| Compound | Symmetry | Theory | Calculated smallest vertical gap relative to the band gap E<sub>g</sub>, both from DD-RSH-CAM [eV] |
|---|---|---|---|
| GeSeS | P2<sub>1</sub>/c, #14 | DD-RSH-CAM with spin-orbit coupling | 0.34 |
| Sr<sub>3</sub>LaAlNb<sub>4</sub>SiO<sub>14</sub> | P2<sub>1</sub>, #4 | DD-RSH-CAM with spin-orbit coupling | 0.08 |
| CdAlSbS | R3m, #160 | DD-RSH-CAM with spin-orbit coupling | 0.00 |
| HgGa2SnAsP3 | Cm | DD-RSH-CAM with spin-orbit coupling | 0.00 |
| CsGaGe4Se10 | I-4 | DD-RSH-CAM with spin-orbit coupling | 0.05 |
| CdTe | P6422 | DD-RSH-CAM with spin-orbit coupling | 0.05 |
| Cd3I5 | P3m1 | DD-RSH-CAM with spin-orbit coupling | 0.28 |
| magnesium indium oxide | Imma, #74 | DD-RSH-CAM with spin-orbit coupling | 0.00 |